At the r2SCAN meta-GGA level, FeCo3B4 [Cm] (remark: doubtful) shows an E_form of -0.3 eV/atom.
According to SevenNet-l3i5 (machine-learned potential), a CrIr(100) slab [Pmma, #51] (12.5 Å thick layer) has an E_surf of 2.7 J/m².
According to MACE-MPA-0 (machine-learned potential), the point defect Rh_Si (site 1 of 2) in beta-B3Si (site fraction 1/8) has a ΔE_sub of 0.3 eV.
At the DFT (PBEsol) level, Pt substituting for Cu in CoCuAl [F-43m] (1 in 8) (remark: doubtful) shows a ΔE_sub of -1.1 eV.